Simulation summary

Task: estimate the DFT-HSE06 result for double perovskite MoMgBa2O6.
Answer: net magnetization 0.00 Bohr magnetons per atom

Q: What does r²SCAN+rVV10 give for LuSeO3F [No. 11]?
A: The calculated band gap Eg is 4.17 eV.

Q: What does a learned potential, which relaxed it where DFT didn't give for In4Sr4N [No. 47]?
A: The MLFF-relaxed volume is 27.77 Å³ per atom, the ΔEf (MLIP-only relaxation) is -0.508 eV/atom and the MLIP E_hull (MLIP-relaxed structure) is 59 meV per atom.

Q: What does DFT-r2SCAN give for VScC2 [No. 166]?
A: The flat-surface solar absorptance is 47 %, the localized surface plasmon resonance quality factor −ε1/ε2 at 633 nm is 0.00, the spectral reflectance at 633 nm is 49 %, the T_vis (daylight, 10 nm thick film) is 27 %, the difference in %R between polarizations (λ = 633 nm) is 14 points and the ratio of the two largest principal plasma energies (smaller/larger) is 0.96.

Q: What does DFT-r2SCAN give for NbPO5 [No. 10]?
A: The net magnetization is 0.00 Bohr magnetons per atom.

Task: estimate the DFT-r2SCAN result for demicheleite-(I) (BiSI).
Answer: electron band mass 0.41 m_0

Task: estimate the DFT-r2SCAN result for Ca2As [No. 139].
Answer: volume 27.3 Å³ per atom

Task: estimate the DFT-r2SCAN result for TaCu3TeSe3 [No. 160].
Answer: calculated band gap Eg 1.58 eV

Task: estimate the DFT-HSE06 result for HfLaSbO6 [No. 149].
Answer: ΔHf -2.80 eV/atom

Task: estimate the r²SCAN+rVV10 result for Zn2NO3Cl3 [No. 5].
Answer: mass density 2.89 g cm⁻³ and cohesive energy (E_coh) 3.30 eV/atom

Q: What does DFT-r2SCAN give for PbNa2SCl2 [No. 139]?
A: The ΔHf is -1.56 eV/atom.

Q: What does DFT-r2SCAN give for RhZrP [No. 62]?
A: The calculated band gap Eg is 0.00 eV.

Task: estimate the DFT-r2SCAN result for Zn2Be3SiP2 [No. 44].
Answer: net magnetization 0.00 Bohr magnetons per atom

Q: What does r²SCAN+rVV10 give for LiScZn4 [Pmmm]?
A: The ΔHf is -0.25 eV/atom.

Task: estimate the DFT-r2SCAN result for PdCs2Cl4F [No. 38].
Answer: net magnetization 0.00 Bohr magnetons per atom

Task: estimate the DFT-r2SCAN result for Tl2TeO3 [No. 164].
Answer: ΔHf -0.94 eV/atom